First-principles data

BEEF-vdW gives W₃TiS₆Te₂ (#156) a density of states within about 0.4 eV of the Fermi level of 0.197 states/eV per atom.

DFT (PBEsol) predicts that SnRh₂Cr (#139) ([110] axis strained uniaxially by +2%) has a density of states within about 0.4 eV of the Fermi level of 0.598 states/eV per atom, a highest zone-centre vibration of the computed cell of 248.2 cm⁻¹, a largest spin moment on one atom of 2.763 μB, an energy relative to the unstrained cell of 4.505 meV/atom and a uniaxial stress, positive in tension of 4.478 GPa.

rVV10 gives Pt₅S₃Se₅Te₂ (#156) (biaxial ε_∥ = -2%, (0001) plane) a density of states within about 0.4 eV of the Fermi level of 0.307 states/eV per atom, an energy relative to the unstrained cell of 8.224 meV/atom and a mean in-plane stress, positive in tension of -3.054 GPa.

HSEsol gives Pb3Zn2HgTe6 (C2/m) a density of states within about 0.4 eV of the Fermi level of 0.148 states/eV per atom.

DFT (PBEsol) predicts that PbSn₃Mg₂As₄ (#6) has a density of states within about 0.4 eV of the Fermi level of 0.279 states/eV per atom, a highest zone-centre vibration of the computed cell of 202.8 cm⁻¹ and an energy of mixing from MgSn2As2 and MgPb2As2 in the R-3m structure of 4.128 meV/atom.

DFT (PBEsol) predicts that Cu3Zr2TiN6 (C2/m) has a density of states within about 0.4 eV of the Fermi level of 0.637 states/eV per atom.

rVV10 gives RhCo₃O₈ (#166) a density of states within about 0.4 eV of the Fermi level of 0.895 states/eV per atom, a spin polarisation near the Fermi level of -29.96 % and a largest spin moment on one atom of 0.466 μB.

MS0 gives GeSb₃ (#166) (remark: doubtful: it relaxed to a cell whose proportions differ from the given one's by over 8%) a density of states within about 0.4 eV of the Fermi level of 0.420 states/eV per atom and an energy of mixing from Sb and Ge in the R-3m structure of 19.81 meV/atom.

HSEsol gives Ba2AuAgAs2 (Amm2) a density of states within about 0.4 eV of the Fermi level of 0.030 states/eV per atom.

r2SCAN meta-GGA gives TaPbSe2 (P-6m2) a density of states within about 0.4 eV of the Fermi level of 0.403 states/eV per atom and a highest zone-centre vibration of the computed cell of 275.0 cm⁻¹.

optB88-vdW predicts that SnMo₃S₇Te (#156) (ε = +1% along [11̄00], all other strain components zero) has a density of states within about 0.4 eV of the Fermi level of 0.101 states/eV per atom.

HSE06 hybrid DFT gives ZnAu₄Sc (#2) a density of states within about 0.4 eV of the Fermi level of 0.317 states/eV per atom.